First-principles data

gas-phase electron-impact dissociative ionization e + CuCl(OH2) → CuCl⁺ + H2O + 2e by CCSD(T)//ωB97X-D3(BJ) (remark: not checked against measurements) => minimum energy thermochemically required for the reaction at 0 K 11.43 eV
H-loss channel forming SnH2(NH2)⁻ in DEA to gaseous SnH3(NH2) by PBE0-D3(BJ)//ωB97X-D3(BJ) (remark: not checked against measurements) => minimum energy thermochemically required for the reaction at 0 K 1.25 eV